Relaxed structures from a DFT study of Au on Zr's site in ZrO2 (P21/c)

They can include metastable forms and reference structures, such as a clean host or a free molecule. Learned potentials proposed many of the starting structures, and made any amorphous part.

A periodic cell (AuO96Zr47, charge -5), relaxed in HSE06:
144
Lattice="-4.2917 -10.4497 -5.2508 4.2917 -10.4497 5.2508 -11.1685 5.2249 5.2802" pbc="T T T"
Zr -3.379 -10.228 -3.808
O -4.944 -9.127 -2.78
O -4.464 -11.763 -2.507
O -4.506 -6.581 -2.517
O -2.528 -9.437 -2.114
O -2.615 -14.758 -1.83
O -7.761 -9.54 -1.828
O -2.653 -4.324 -1.817
Zr -6.052 -10.674 -1.513
Zr -6.044 -5.475 -1.497
Zr -3.812 -8.133 -1.184
Zr -3.803 -13.252 -1.087
Zr -8.963 -8.081 -1.057
O -2.114 -17.387 -0.787
O -7.276 -12.135 -0.772
O -2.112 -12.143 -0.811
O -12.408 -6.974 -0.802
O -7.243 -6.972 -0.757
O -2.186 -6.945 -0.721
O -0.203 -19.637 -0.161
O -0.186 -9.217 -0.154
O -5.39 -14.354 -0.113
O -0.223 -14.419 -0.109
O -10.539 -9.194 -0.073
O -5.363 -9.136 -0.129
O -10.542 -3.977 -0.105
O -5.354 -4.034 -0.081
O -0.243 -3.979 -0.122
O -4.944 -11.695 0.107
O -4.888 -6.537 0.141
O -10.094 -6.517 0.157
O -2.799 -9.235 0.272
O -4.789 -1.391 0.302
O -13.327 -3.53 0.716
O -3.046 -13.984 0.798
O -8.199 -8.746 0.822
O -3.027 -3.502 0.811
O -8.256 -3.511 0.888
Zr -1.351 -18.069 1.075
Zr -6.467 -12.814 1.119
Zr -11.675 -7.637 1.121
Zr -6.452 -7.631 1.133
Zr -11.658 -2.379 1.129
Zr -6.462 -2.408 1.091
Zr -1.355 -2.387 1.092
Zr -1.344 -12.769 1.181
Zr -1.665 -7.795 1.225
Zr -4.23 -15.445 1.543
Zr 0.838 -5.065 1.534
Zr -4.219 -4.998 1.533
Zr -4.276 0.211 1.51
Zr 0.889 -15.424 1.559
Zr -9.396 -10.228 1.581
Zr -4.084 -10.154 1.595
Zr 0.862 -10.241 1.559
Zr -9.419 -5.011 1.561
O -2.594 -11.431 1.808
O -12.856 -6.152 1.815
O -2.45 -5.981 1.828
O -7.66 -0.877 1.822
O -2.541 -16.61 1.854
O -7.709 -11.343 1.86
O -7.715 -6.143 1.852
O -2.506 -0.895 1.859
O -0.505 -8.971 2.443
O -3.381 -8.336 2.37
O -5.798 -14.359 2.51
O -0.726 -14.369 2.536
O -10.978 -9.096 2.543
O -5.865 -9.137 2.525
O -10.971 -3.876 2.514
O -5.809 -3.872 2.521
O -0.647 -3.834 2.518
O 0.015 -11.905 2.615
O -5.835 1.32 2.587
O -5.419 -11.874 2.746
O -5.401 -6.522 2.74
O -5.36 -17.06 2.793
O -10.534 -11.771 2.78
O -10.55 -6.563 2.782
O -10.551 -1.342 2.795
O -5.367 -1.325 2.825
O -0.186 -6.481 2.865
O -8.629 -14.772 3.435
O 1.713 -9.556 3.426
O -3.491 -4.306 3.447
O -8.653 0.846 3.448
O -3.532 -14.909 3.48
O -8.642 -9.549 3.456
O -8.66 -4.343 3.46
Zr -6.917 -15.893 3.744
Zr -6.854 -10.639 3.744
Zr -6.942 -5.442 3.74
Zr -12.103 -10.666 3.769
Zr -12.109 -5.418 3.753
Zr -1.738 -5.405 3.767
Zr -12.123 -0.262 3.804
Zr -6.927 -0.228 3.762
Zr -4.57 -8.016 4.118
Zr -9.811 -13.261 4.152
Zr -4.63 -13.306 4.186
Zr 0.396 -13.188 4.151
Zr -9.853 -8.051 4.199
Zr 0.426 -8.105 4.158
Zr -9.875 -2.828 4.212
Zr -4.686 -2.822 4.171
Zr -9.839 2.349 4.155
Au -3.372 -10.408 4.297
O -2.809 -12.563 4.44
O 2.202 -12.17 4.446
O -8.132 -12.123 4.482
O -8.131 -6.945 4.476
O -2.929 -6.871 4.541
O -8.125 -1.725 4.478
O -6.244 -3.936 5.135
O -6.279 -9.14 5.16
O -1.026 -9.039 5.31
O -10.942 -11.721 5.404
O -5.84 -11.75 5.423
O -10.959 -6.492 5.364
O -5.795 -6.451 5.366
O -0.612 -6.431 5.429
O -10.976 -1.296 5.428
O -5.803 -1.263 5.421
O -10.934 3.925 5.365
O 1.332 -8.812 6.023
O -9.066 -8.727 6.085
O -9.04 -3.515 6.067
O -3.921 -3.472 6.069
O -9.081 1.68 6.054
O -4.021 -8.474 6.27
Zr -7.321 -7.618 6.362
Zr -2.164 -7.619 6.408
Zr -7.378 -2.396 6.373
Zr -5.058 -10.18 6.724
Zr -5.083 -4.998 6.782
O -8.485 -6.084 7.08
O -3.338 -6.009 7.098
O -8.569 -0.895 7.116
O -8.606 -11.387 7.155
O -6.687 -9.109 7.781
O -6.644 -3.866 7.758
O -6.178 -6.575 8.006
Zr -7.785 -5.46 8.969

A periodic cell (AuO96Zr47, charge -4, net moment 1 μB), relaxed in HSE06:
144
Lattice="-4.2917 -10.4497 -5.2508 4.2917 -10.4497 5.2508 -11.1685 5.2249 5.2802" pbc="T T T"
Zr -3.377 -10.228 -3.778
O -4.945 -9.112 -2.77
O -4.471 -11.766 -2.507
O -4.505 -6.561 -2.519
O -2.566 -9.505 -2.007
O -2.624 -14.773 -1.832
O -7.761 -9.538 -1.833
O -2.644 -4.299 -1.843
Zr -6.051 -10.668 -1.514
Zr -6.052 -5.462 -1.505
Zr -3.811 -8.091 -1.17
Zr -3.805 -13.255 -1.092
Zr -8.962 -8.078 -1.067
O -2.118 -17.389 -0.788
O -2.094 -12.167 -0.839
O -7.28 -12.124 -0.761
O -12.404 -6.97 -0.787
O -7.249 -6.963 -0.759
O -2.159 -6.906 -0.776
O -0.212 -9.21 -0.159
O -0.199 -19.637 -0.147
O -5.393 -14.358 -0.116
O -0.222 -14.416 -0.115
O -10.536 -9.189 -0.075
O -5.369 -9.144 -0.121
O -10.547 -3.966 -0.1
O -5.373 -4.006 -0.097
O -0.226 -3.982 -0.126
O -4.94 -11.698 0.103
O -10.085 -6.508 0.147
O -4.903 -6.524 0.139
O -4.797 -1.389 0.296
O -2.88 -8.992 0.418
O -3.046 -13.98 0.79
O -8.199 -8.748 0.819
O -13.342 -3.502 0.773
O -3.015 -3.532 0.785
O -8.237 -3.525 0.86
Zr -1.354 -18.068 1.079
Zr -6.466 -12.81 1.116
Zr -11.66 -7.635 1.118
Zr -6.468 -7.63 1.128
Zr -11.651 -2.37 1.13
Zr -6.466 -2.392 1.095
Zr -1.359 -2.385 1.092
Zr -1.338 -12.774 1.156
Zr -1.487 -7.704 1.182
Zr -4.23 -15.438 1.535
Zr 0.885 -15.418 1.547
Zr -9.409 -5.007 1.548
Zr -4.234 -4.985 1.522
Zr 0.858 -5.041 1.54
Zr -4.275 0.213 1.511
Zr 0.87 -10.254 1.557
Zr -9.4 -10.232 1.575
Zr -4.104 -10.155 1.575
O -2.592 -11.403 1.724
O -12.836 -6.131 1.807
O -2.527 -6.075 1.849
O -7.677 -0.889 1.845
O -2.548 -16.606 1.852
O -7.705 -11.348 1.865
O -7.704 -6.137 1.851
O -2.516 -0.904 1.863
O -0.472 -8.971 2.43
O -0.727 -14.36 2.527
O -5.805 -14.346 2.51
O -10.974 -9.104 2.54
O -5.838 -9.137 2.535
O -10.967 -3.876 2.512
O -5.814 -3.873 2.515
O -0.652 -3.843 2.508
O 0.002 -11.9 2.605
O -5.833 1.328 2.581
O -3.275 -8.571 2.719
O -5.355 -17.044 2.784
O -10.529 -11.776 2.784
O -5.389 -11.839 2.753
O -10.526 -6.574 2.761
O -5.388 -6.538 2.75
O -0.221 -6.495 2.834
O -10.542 -1.336 2.796
O -5.374 -1.325 2.821
O -8.635 -9.551 3.449
O 1.722 -9.559 3.427
O -8.655 -4.337 3.449
O -3.479 -4.275 3.413
O -8.648 0.866 3.446
O -3.521 -14.871 3.464
O -8.632 -14.766 3.455
Zr -6.87 -10.643 3.742
Zr -12.081 -5.441 3.734
Zr -6.938 -5.437 3.74
Zr -6.922 -15.895 3.752
Zr -12.099 -10.672 3.769
Zr -1.762 -5.411 3.767
Zr -12.123 -0.23 3.774
Zr -6.929 -0.224 3.764
Zr 0.398 -13.185 4.14
Zr -9.815 -13.26 4.168
Zr -4.657 -13.306 4.178
Au -3.135 -10.344 4.246
Zr -9.844 -8.054 4.19
Zr 0.434 -8.111 4.153
Zr -4.612 -7.995 4.161
Zr -9.866 -2.838 4.203
Zr -4.682 -2.819 4.171
Zr -9.835 2.363 4.163
O -2.872 -12.458 4.448
O 2.202 -12.166 4.451
O -8.119 -12.136 4.484
O -8.122 -6.944 4.469
O -8.139 -1.713 4.488
O -2.984 -6.787 4.6
O -6.242 -3.932 5.134
O -6.262 -9.15 5.159
O -1.039 -9.042 5.292
O -10.946 -6.49 5.345
O -10.947 -11.719 5.402
O -5.809 -11.735 5.411
O -5.804 -6.446 5.382
O -0.611 -6.435 5.415
O -5.808 -1.263 5.421
O -10.934 3.931 5.382
O -11 -1.315 5.458
O 1.322 -8.81 6.022
O -9.065 -8.72 6.071
O -9.042 -3.524 6.053
O -3.909 -3.487 6.063
O -9.073 1.689 6.065
O -3.984 -8.533 6.213
Zr -7.333 -7.612 6.368
Zr -2.153 -7.595 6.404
Zr -7.38 -2.4 6.374
Zr -5.066 -10.192 6.745
Zr -5.084 -4.992 6.795
O -8.584 -11.352 7.122
O -8.483 -6.088 7.086
O -3.366 -6.042 7.139
O -8.571 -0.902 7.12
O -6.676 -9.101 7.774
O -6.645 -3.867 7.765
O -6.179 -6.573 8.018
Zr -7.778 -5.456 8.983

A periodic cell (AuO96Zr47, charge -3), relaxed in HSE06:
144
Lattice="-4.2917 -10.4497 -5.2508 4.2917 -10.4497 5.2508 -11.1685 5.2249 5.2802" pbc="T T T"
Zr -3.41 -10.234 -3.755
O -4.974 -9.128 -2.686
O -4.493 -6.597 -2.497
O -4.518 -11.785 -2.437
O -2.607 -14.72 -1.861
O -7.786 -9.568 -1.813
O -2.609 -9.541 -1.849
O -2.664 -4.41 -1.802
Zr -6.066 -10.672 -1.497
Zr -6.06 -5.459 -1.517
Zr -3.816 -13.275 -1.085
Zr -8.972 -8.065 -1.084
Zr -3.811 -8.079 -1.089
O -7.271 -12.169 -0.78
O -2.127 -12.13 -0.768
O -7.249 -6.967 -0.783
O -2.097 -6.967 -0.777
O -12.401 -6.94 -0.778
O -2.156 -17.222 -0.657
O -5.379 -14.388 -0.121
O -0.241 -14.368 -0.126
O -10.524 -9.192 -0.11
O -5.384 -9.186 -0.087
O -0.213 -9.165 -0.135
O -10.502 -3.964 -0.117
O -5.394 -3.964 -0.112
O -0.22 -4.002 -0.104
O -0.157 -19.489 0.03
O -10.072 -6.508 0.137
O -4.923 -6.504 0.123
O -4.946 -11.716 0.161
O -3.042 -13.955 0.803
O -3.047 -8.753 0.804
O -8.208 -8.735 0.823
O -13.264 -3.592 0.787
O -8.203 -3.479 0.813
O -3.078 -3.53 0.843
Zr -1.294 -18.062 1.116
Zr -6.519 -12.856 1.113
Zr -1.315 -12.824 1.101
Zr -11.665 -7.613 1.111
Zr -6.494 -7.624 1.113
Zr -1.33 -7.631 1.113
Zr -11.658 -2.397 1.105
Zr -6.493 -2.37 1.119
Zr -1.303 -2.396 1.12
Zr -4.227 -15.444 1.549
Zr 0.921 -15.443 1.517
Zr 1.013 -10.17 1.484
Zr -9.393 -5.004 1.522
Zr -4.252 -5.01 1.531
Zr 0.928 -4.99 1.509
Zr -4.227 0.237 1.524
Zr -9.421 -10.24 1.562
Zr -4.253 -10.238 1.556
O -2.551 -11.357 1.85
O -7.661 -6.091 1.79
O -2.539 -6.134 1.839
O -7.699 -0.873 1.834
O -2.535 -0.895 1.842
O -2.539 -16.547 1.895
O -7.694 -11.346 1.852
O -12.825 -6.135 1.881
O -0.66 -14.351 2.501
O -5.789 -14.321 2.512
O -10.955 -9.071 2.525
O -5.817 -9.108 2.529
O -0.677 -9.136 2.52
O -10.954 -3.875 2.512
O -5.809 -3.876 2.505
O -0.656 -3.887 2.512
O -5.808 1.355 2.506
O -0.224 -11.834 2.738
O -5.353 -6.579 2.737
O -5.332 -17.021 2.772
O -5.367 -11.786 2.778
O -10.523 -11.719 2.813
O -0.225 -6.551 2.76
O -10.486 -6.545 2.765
O -10.512 -1.326 2.761
O -5.376 -1.332 2.769
O 1.842 -8.85 3.022
O -8.594 -14.788 3.441
O -8.647 -9.576 3.446
O -3.481 -9.56 3.435
O -8.619 -4.331 3.378
O -3.496 -4.342 3.435
O -8.652 0.94 3.413
O -3.478 -14.772 3.456
Zr -6.921 -15.901 3.736
Zr -1.742 -10.662 3.717
Zr -6.918 -5.453 3.723
Zr -12.071 -5.446 3.745
Zr -1.785 -5.433 3.734
Zr -6.958 -0.197 3.736
Zr -6.939 -10.681 3.759
Zr -12.077 -10.648 3.78
Zr -12.072 -0.228 3.764
Au 2.212 -10.527 4.042
Zr -9.818 -2.83 4.124
Zr -9.865 -13.335 4.17
Zr -4.668 -13.267 4.17
Zr 0.474 -13.32 4.169
Zr -4.687 -8.057 4.167
Zr -9.814 -8.041 4.169
Zr 0.474 -7.98 4.173
Zr -4.696 -2.843 4.179
Zr -9.914 2.488 4.157
O -8.058 -7.02 4.357
O 2.288 -12.462 4.466
O -8.126 -12.173 4.478
O -2.955 -12.157 4.472
O -2.956 -6.956 4.452
O -8.13 -1.672 4.451
O -1.071 -9.177 5.135
O -6.246 -3.965 5.111
O -6.233 -9.192 5.154
O -5.776 -6.483 5.321
O -10.925 -11.666 5.41
O -5.79 -11.719 5.395
O -0.63 -11.724 5.388
O -10.957 -6.478 5.369
O -0.66 -6.453 5.393
O -10.933 -1.293 5.409
O -5.804 -1.286 5.418
O -10.813 3.825 5.574
O -8.989 -3.547 5.867
O -3.899 -3.524 6.038
O -9.017 1.666 6.043
O -9.066 -8.746 6.062
O -3.911 -8.719 6.05
O 1.218 -8.655 6.1
Zr -7.336 -7.568 6.387
Zr -2.207 -7.602 6.367
Zr -7.366 -2.402 6.401
Zr -5.131 -10.196 6.813
O -8.574 -6.119 6.797
Zr -5.161 -5.029 6.833
O -8.561 -11.376 7.117
O -3.342 -6.091 7.079
O -8.568 -0.914 7.141
O -6.498 -3.734 7.697
O -6.742 -9.135 7.794
O -6.042 -6.672 7.869

A periodic cell (AuO96Zr47, charge -2, net moment 1 μB), relaxed in HSE06:
144
Lattice="-4.2917 -10.4497 -5.2508 4.2917 -10.4497 5.2508 -11.1685 5.2249 5.2802" pbc="T T T"
Zr -3.357 -10.211 -3.709
O -4.957 -9.121 -2.725
O -4.512 -11.796 -2.475
O -4.512 -6.592 -2.502
O -2.628 -14.763 -1.835
O -7.782 -9.566 -1.817
O -2.612 -9.555 -1.829
O -2.68 -4.431 -1.804
Zr -6.062 -10.68 -1.518
Zr -6.066 -5.451 -1.524
Zr -3.822 -13.276 -1.096
Zr -8.972 -8.061 -1.086
Zr -3.82 -8.066 -1.09
O -2.106 -17.381 -0.784
O -7.26 -12.175 -0.792
O -2.121 -12.149 -0.786
O -7.249 -6.959 -0.797
O -2.097 -6.978 -0.796
O -12.39 -6.949 -0.784
O -5.384 -14.4 -0.124
O -0.245 -14.38 -0.131
O -10.532 -9.184 -0.105
O -5.391 -9.189 -0.109
O -0.214 -9.186 -0.125
O -10.509 -3.959 -0.106
O -5.41 -3.976 -0.109
O -0.224 -3.981 -0.116
O -0.128 -19.457 -0.027
O -4.939 -11.72 0.142
O -10.068 -6.497 0.145
O -4.923 -6.507 0.119
O -3.059 -13.948 0.801
O -8.207 -8.722 0.814
O -3.065 -8.74 0.802
O -13.285 -3.542 0.81
O -8.207 -3.483 0.828
O -3.089 -3.528 0.835
Zr -1.327 -18.047 1.11
Zr -6.516 -12.851 1.108
Zr -1.333 -12.835 1.095
Zr -11.656 -7.616 1.112
Zr -6.493 -7.62 1.107
Zr -1.333 -7.632 1.107
Zr -11.631 -2.393 1.125
Zr -6.489 -2.381 1.114
Zr -1.357 -2.428 1.096
Zr -4.251 -15.442 1.535
Zr 0.92 -15.448 1.516
Zr 0.986 -10.251 1.534
Zr -4.252 -10.236 1.543
Zr -9.396 -5.003 1.544
Zr -4.26 -5.022 1.536
Zr 0.921 -4.993 1.511
Zr -4.248 0.229 1.535
Zr -9.408 -10.226 1.553
O -2.538 -16.54 1.836
O -7.686 -11.339 1.843
O -2.543 -11.349 1.841
O -7.667 -6.093 1.811
O -2.535 -6.13 1.835
O -7.685 -0.874 1.834
O -2.552 -0.912 1.83
O -12.827 -6.124 1.875
O -5.798 -14.319 2.514
O -0.671 -14.343 2.494
O -10.96 -9.078 2.526
O -5.817 -9.106 2.515
O -0.722 -9.095 2.506
O -10.956 -3.881 2.529
O -5.811 -3.881 2.512
O -0.668 -3.888 2.5
O -5.814 1.352 2.519
O -0.211 -11.811 2.742
O -5.352 -6.58 2.736
O -5.333 -17.019 2.769
O -5.361 -11.789 2.771
O -10.499 -11.711 2.793
O -10.494 -6.554 2.771
O -0.204 -6.559 2.752
O -10.504 -1.348 2.777
O -5.368 -1.341 2.76
O -8.594 -14.781 3.447
O -3.486 -14.781 3.443
O -8.635 -9.567 3.438
O -3.495 -9.571 3.439
O 1.535 -9.551 3.424
O -3.493 -4.35 3.434
O -8.646 0.911 3.43
O -8.642 -4.349 3.453
Zr -6.916 -15.898 3.738
Zr -6.919 -10.666 3.749
Zr -1.753 -10.658 3.719
Zr -6.919 -5.456 3.737
Zr -1.777 -5.448 3.729
Zr -6.939 -0.212 3.736
Zr -12.076 -10.656 3.765
Zr -12.055 -5.45 3.763
Zr -12.08 -0.229 3.756
Zr -9.806 -13.283 4.138
Zr 0.456 -13.316 4.148
Zr -9.874 2.444 4.132
Zr -4.669 -13.272 4.17
Zr -9.814 -8.053 4.176
Zr -4.685 -8.057 4.166
Zr 0.452 -8.041 4.158
Zr -4.685 -2.85 4.173
Zr -9.823 -2.833 4.183
Au 3.095 -10.579 4.347
O 2.218 -12.439 4.398
O -8.073 -7.006 4.395
O -8.097 -12.162 4.477
O -2.95 -12.17 4.466
O -2.955 -6.96 4.453
O -8.112 -1.711 4.455
O -6.227 -9.192 5.147
O -1.097 -9.18 5.148
O -6.255 -3.956 5.122
O -5.779 -6.477 5.325
O -10.941 -11.668 5.405
O -5.774 -11.718 5.398
O -0.623 -11.719 5.376
O -10.956 -6.502 5.383
O -0.649 -6.476 5.389
O -10.941 -1.277 5.405
O -5.782 -1.265 5.394
O -10.859 3.898 5.49
O -3.907 -3.513 6.043
O -9.069 -8.748 6.067
O -3.917 -8.716 6.063
O 1.229 -8.706 6.075
O -9.064 -3.46 6.08
O -9.053 1.713 6.064
Zr -7.342 -7.57 6.397
Zr -2.211 -7.601 6.369
Zr -7.333 -2.381 6.385
Zr -5.121 -10.21 6.804
Zr -5.16 -5.027 6.833
O -8.563 -6.127 6.891
O -8.546 -11.364 7.106
O -3.341 -6.079 7.077
O -8.54 -0.878 7.114
O -6.519 -3.727 7.71
O -6.724 -9.145 7.788
O -6.02 -6.682 7.873

A periodic cell (AuO96Zr47, net moment 1 μB), relaxed in HSE06:
144
Lattice="-4.2917 -10.4497 -5.2508 4.2917 -10.4497 5.2508 -11.1685 5.2249 5.2802" pbc="T T T"
Zr -3.347 -10.183 -3.689
O -4.944 -9.105 -2.748
O -4.505 -11.804 -2.491
O -4.511 -6.573 -2.493
O -2.626 -14.761 -1.835
O -7.766 -9.554 -1.835
O -2.611 -9.541 -1.824
O -2.66 -4.395 -1.807
Zr -6.058 -10.678 -1.524
Zr -6.073 -5.45 -1.518
Zr -3.816 -13.273 -1.089
Zr -8.97 -8.062 -1.085
Zr -3.823 -8.05 -1.083
O -2.113 -17.38 -0.792
O -7.256 -12.163 -0.786
O -2.105 -12.154 -0.784
O -2.103 -6.957 -0.782
O -12.418 -6.935 -0.774
O -7.263 -6.936 -0.774
O -0.211 -19.497 -0.128
O -5.377 -14.409 -0.119
O -0.222 -14.374 -0.124
O -10.54 -9.176 -0.099
O -5.38 -9.187 -0.119
O -0.231 -9.174 -0.112
O -10.525 -3.954 -0.102
O -5.399 -3.97 -0.114
O -0.229 -3.941 -0.127
O -4.93 -11.721 0.136
O -10.083 -6.496 0.15
O -4.928 -6.503 0.126
O -3.052 -13.951 0.802
O -8.195 -8.742 0.793
O -3.051 -8.731 0.809
O -13.351 -3.505 0.8
O -8.197 -3.515 0.814
O -3.071 -3.512 0.79
Zr -1.337 -18.026 1.115
Zr -6.513 -12.847 1.11
Zr -1.343 -12.836 1.103
Zr -11.658 -7.612 1.119
Zr -6.495 -7.621 1.111
Zr -1.342 -7.6 1.105
Zr -1.364 -2.459 1.123
Zr -11.639 -2.394 1.12
Zr -6.485 -2.398 1.115
Zr 0.928 -15.45 1.525
Zr -4.257 -15.443 1.537
Zr -4.244 -10.234 1.534
Zr 0.874 -10.191 1.509
Zr -4.256 -5.017 1.534
Zr 0.925 -4.99 1.516
Zr -4.25 0.222 1.537
Zr -9.409 -10.212 1.552
Zr -9.402 -5.005 1.554
O -2.545 -16.552 1.842
O -2.527 -11.34 1.843
O -2.535 -6.115 1.836
O -7.675 -0.899 1.85
O -2.544 -0.92 1.815
O -7.697 -11.345 1.858
O -7.706 -6.151 1.882
O -12.849 -6.116 1.873
O -5.805 -14.323 2.517
O -0.666 -14.333 2.502
O -10.965 -9.08 2.532
O -5.799 -9.104 2.512
O -0.633 -9.089 2.518
O -10.97 -3.89 2.529
O -5.812 -3.89 2.511
O -0.67 -3.889 2.5
O -5.812 1.343 2.522
O -0.201 -11.798 2.738
O -5.351 -6.568 2.735
O -5.341 -17.02 2.768
O -5.358 -11.788 2.766
O -10.5 -11.707 2.792
O -10.513 -6.56 2.786
O -0.205 -6.56 2.756
O -10.502 -1.364 2.772
O -5.355 -1.346 2.761
O -8.606 -14.782 3.44
O -3.483 -14.771 3.429
O -3.469 -9.563 3.428
O -8.605 -9.5 3.43
O -8.637 -4.325 3.449
O -3.477 -4.33 3.414
O -8.631 0.905 3.433
O 1.625 -9.652 3.466
Zr -6.921 -15.899 3.738
Zr -6.919 -10.672 3.734
Zr -1.764 -10.676 3.74
Zr -6.91 -5.436 3.747
Zr -1.768 -5.447 3.735
Zr -6.916 -0.222 3.748
Zr -12.077 -10.649 3.761
Zr -12.063 -5.445 3.761
Zr -12.077 -0.229 3.755
Zr -9.81 -13.275 4.107
Zr 0.437 -13.313 4.126
Zr -4.653 -8.051 4.145
Zr -9.846 2.41 4.114
Zr -4.677 -13.284 4.167
Zr -9.829 -8.055 4.197
Zr 0.471 -8.04 4.179
Zr -9.818 -2.824 4.179
Zr -4.672 -2.847 4.175
O 2.226 -12.346 4.308
Au 3.075 -10.604 4.417
O -2.958 -12.167 4.475
O -8.108 -12.15 4.476
O -2.943 -6.956 4.455
O -8.114 -1.712 4.465
O -8.153 -6.885 4.565
O -6.227 -9.177 5.14
O -1.085 -9.189 5.144
O -6.25 -3.957 5.121
O -5.756 -6.499 5.312
O -10.951 -11.685 5.409
O -5.781 -11.718 5.394
O -0.621 -11.733 5.373
O -10.946 -6.469 5.412
O -0.628 -6.502 5.385
O -10.948 -1.254 5.401
O -5.782 -1.26 5.395
O -10.992 4.01 5.424
O -3.901 -3.523 6.039
O -9.044 -8.746 6.088
O -3.912 -8.734 6.053
O 1.247 -8.724 6.055
O -9.098 -3.453 6.106
O -9.088 1.752 6.066
Zr -7.229 -7.684 6.368
Zr -2.209 -7.609 6.374
Zr -7.337 -2.377 6.384
Zr -5.083 -10.251 6.798
O -8.473 -6.059 6.767
Zr -5.158 -5.027 6.823
O -8.55 -11.368 7.119
O -3.36 -6.102 7.087
O -8.538 -0.865 7.111
O -6.524 -3.731 7.694
O -6.686 -9.189 7.778
O -6.08 -6.704 7.863

A periodic cell (AuO96Zr47, charge +2, net moment 1 μB), relaxed in HSE06:
144
Lattice="-4.2917 -10.4497 -5.2508 4.2917 -10.4497 5.2508 -11.1685 5.2249 5.2802" pbc="T T T"
Zr -3.378 -10.224 -3.725
O -4.955 -9.108 -2.743
O -4.492 -11.809 -2.497
O -4.503 -6.565 -2.502
O -2.618 -14.782 -1.84
O -7.762 -9.537 -1.796
O -2.621 -9.548 -1.835
O -2.594 -4.356 -1.837
Zr -6.052 -10.685 -1.514
Zr -6.063 -5.445 -1.515
Zr -3.816 -13.304 -1.103
Zr -3.829 -8.06 -1.105
Zr -8.978 -8.037 -1.073
O -2.118 -17.403 -0.788
O -7.25 -12.178 -0.78
O -2.116 -12.16 -0.756
O -12.412 -6.926 -0.759
O -7.274 -6.907 -0.768
O -2.117 -6.94 -0.796
O -0.241 -19.628 -0.121
O -5.368 -14.442 -0.114
O -0.234 -14.408 -0.127
O -10.53 -9.172 -0.106
O -5.406 -9.179 -0.113
O -0.219 -9.183 -0.118
O -5.368 -3.973 -0.123
O -0.224 -3.953 -0.122
O -10.493 -3.929 -0.127
O -4.926 -11.721 0.132
O -4.932 -6.506 0.136
O -10.089 -6.478 0.16
O -4.687 -1.452 0.345
O -8.173 -3.462 0.744
O -3.043 -13.972 0.786
O -3.067 -8.758 0.789
O -8.209 -8.713 0.816
O -13.345 -3.522 0.803
O -3.059 -3.496 0.805
Zr -1.339 -18.06 1.107
Zr -1.326 -12.92 1.079
Zr -6.505 -12.846 1.113
Zr -11.65 -7.611 1.136
Zr -6.513 -7.588 1.115
Zr -1.382 -7.596 1.06
Zr -11.635 -2.393 1.11
Zr -1.314 -2.395 1.104
Zr -6.513 -2.387 1.158
Zr -4.255 -15.472 1.538
Zr 0.932 -15.478 1.514
Zr -9.397 -10.222 1.544
Zr -4.339 -10.203 1.491
Zr 0.942 -10.229 1.511
Zr -9.399 -4.981 1.536
Zr -4.266 -5.007 1.538
Zr 0.914 -5.01 1.517
Zr -4.209 0.247 1.607
O -2.539 -16.567 1.842
O -2.56 -11.366 1.849
O -7.671 -11.333 1.847
O -7.694 -6.092 1.848
O -2.548 -6.117 1.83
O -12.849 -6.132 1.883
O -7.691 -0.904 1.868
O -2.519 -0.891 1.857
O -5.797 -14.311 2.521
O -0.61 -14.319 2.494
O -0.778 -9.15 2.506
O -10.961 -9.105 2.529
O -5.789 -9.087 2.525
O -10.963 -3.881 2.515
O -5.813 -3.865 2.519
O -0.66 -3.906 2.503
O -5.8 1.375 2.5
O -0.216 -6.63 2.738
O -5.364 -16.984 2.781
O -10.51 -11.792 2.774
O -5.344 -11.775 2.753
O -10.509 -6.551 2.795
O -5.375 -6.548 2.77
O -10.497 -1.344 2.76
O -5.359 -1.331 2.787
O -0.266 -11.722 2.902
O -8.632 -14.768 3.429
O -3.451 -14.725 3.397
O -3.528 -9.58 3.431
O -8.627 -9.543 3.436
O 1.658 -9.537 3.387
O -8.617 -4.286 3.403
O -3.484 -4.346 3.433
O -8.627 0.911 3.43
Au -1.834 -10.562 3.472
Zr -12.08 -10.683 3.746
Zr -1.772 -5.466 3.722
Zr -6.938 -5.433 3.749
Zr -12.048 -0.226 3.746
Zr -6.926 -15.881 3.763
Zr -6.93 -10.67 3.753
Zr -12.088 -5.447 3.765
Zr -6.932 -0.216 3.762
Zr -4.659 -13.253 4.12
Zr 0.52 -13.341 4.147
Zr -9.834 -13.287 4.176
Zr -9.824 -8.058 4.171
Zr 0.482 -8.081 4.171
Zr -4.705 -8.017 4.199
Zr -9.831 -2.828 4.17
Zr -4.671 -2.84 4.174
Zr -9.823 2.395 4.178
O -2.771 -12.046 4.448
O -8.118 -12.16 4.48
O 2.209 -12.183 4.458
O -2.965 -6.969 4.468
O -8.127 -6.921 4.492
O -8.126 -1.699 4.497
O -1.053 -9.486 5.054
O -6.255 -9.174 5.152
O -6.241 -3.96 5.153
O -10.95 -11.724 5.402
O -5.767 -11.715 5.376
O -0.659 -6.569 5.391
O -5.782 -6.504 5.396
O -10.951 -1.269 5.389
O -5.787 -1.269 5.403
O -10.936 3.96 5.407
O -10.95 -6.517 5.461
O -9.064 -8.744 6.064
O -3.925 -8.726 6.059
O 1.192 -8.7 6.063
O -9.054 -3.529 6.053
O -3.911 -3.513 6.062
O -9.06 1.706 6.064
Zr -7.357 -7.629 6.38
Zr -2.254 -7.594 6.395
Zr -7.347 -2.385 6.377
Zr -5.107 -10.23 6.794
Zr -5.124 -4.994 6.804
O -8.537 -11.361 7.108
O -8.58 -6.147 7.124
O -3.403 -6.123 7.112
O -8.557 -0.912 7.12
O -6.67 -9.113 7.779
O -6.68 -3.885 7.78
O -6.234 -6.564 8.022
Zr -7.787 -5.451 9.011
